Computed values

[r2SCAN] Y2Ag2In3 (C2/m): formation enthalpy = -0.42 eV/atom
[r2SCAN] Sr2Au3InGa4 (P-4m2): formation enthalpy = -0.61 eV/atom
[r²SCAN+rVV10] BiInS2 (P21/m): formation enthalpy = -0.42 eV/atom
[r²SCAN+rVV10] CsTl2AcCl6 (R3): formation enthalpy = -2.06 eV/atom